Computed values

orthorhombic Hf2 O6 Pb1 Sr1 (No. 38); DFT (LDA) (remark: doubtful); mean electron mass: 0.91 electron masses
HfSnTe4 (I-4); optB88-vdW (remark: doubtful: the gap is so narrow that the bands may be inverted); mean electron mass: 0.63 electron masses
TiO2 (Fd-3m), +1.2% biaxial strain in the (001) plane; PBE+U; mean electron mass: 1.15 electron masses [experiment: unstrained TiO2 (anatase, I41/amd): electron mass = 1 m_e (single crystal)]
trigonal C2 Si1 Sn1 (No. 156); WC; mean electron mass: 0.33 electron masses